formula, symmetry, system, method, remark, result, measured
intermetallic NbRuPtPd, Pmmm, -, TM, -, formation energy -0.42 eV atom⁻¹, -
NbTiN (niobium titanium nitride), P31m, constrained to the NbVN lattice, TM, -, density of states N(E) averaged over approximately E_F ± 0.2 eV 0.428 states/eV per atom, -
K2TlCl3 (potassium thallium chloride), Immm, -, LDA, -, calculated lowest direct bandgap 3.779 eV, -
AgTl2AsS2, I-4m2, P = 1 GPa, HSE, without LO-TO splitting, highest-frequency Γ mode without LO–TO splitting 272 cm⁻¹, -
TiPtS2Se2, P-3m1, P = 1.5 GPa, HSE06+D3(BJ), -, lowest Γ-point phonon frequency excluding acoustic modes (imaginary reported as negative) 50.21 cm⁻¹, -
Ti4GaC2P, P-6m2, -, GGA-PBEsol, -, density of states N(E) averaged over approximately E_F ± 0.2 eV 0.525 states/eV per atom; Voigt–Reuss–Hill shear modulus 113.4 GPa; polycrystalline Young's modulus (Hill) 277.3 GPa; elastic stiffness constant C11 297.7 GPa; elastic stiffness constant C12 91.68 GPa; elastic stiffness constant C13 104.7 GPa, -
GeSi5, I-4m2, "-2.4% uniaxial strain along [001], other dimensions held", r²SCAN, -, average nearest-neighbor distance 2.345 Å; minimum first-shell coordination distance d_min of Ge 2.371 Å; maximum distance from Ge to its first-shell neighbors 2.371 Å, -
A15 trivanadium silicide, -, -, GGA-PBEsol, -, a-axis lattice constant 4.649 Å; density 5.978 g cm⁻³; average nearest-neighbor distance 2.393 Å, "a = 4.712 Å, density 5.76 g/cm³ (A15, calculated from X-ray cell)"
ScBiSbInO6, R3, -, MACE-MPA-0 (machine-learned potential), -, formation energy -2.03 eV atom⁻¹, -
YLi5F8 (yttrium lithium fluoride), I-4m2, -, SevenNet-l3i5 (machine-learned potential), without LO-TO splitting, highest-frequency Γ mode without LO–TO splitting 526 cm⁻¹, -
Mg2ZnSSe2, P3m1, constrained to the Cd2ZnSSe2 lattice, HSE, -, calculated lowest direct bandgap 2.732 eV, -
AcKSe2 (actinium potassium selenide), R-3m, constrained to the AcTlSe2 lattice, HSE, -, calculated band gap 3.31 eV, -